According to PBEsol ΔSCF on r²SCAN+rVV10 geometries, a C atom (bonded to 3 H and N; one of 4 alike) of intact adsorbed Zr(NEtMe)4 on bare CoSi2(111), ending in a Si-Co-Si trilayer (coverage 0.91 per nm²) (remark: not checked against measurements) has a core-level C 1s binding-energy shift (relative to C bonded to 3 H and N in gaseous Zr(NEtMe)4, after adding the adsorbate-free surface's work function) of -0.28 eV.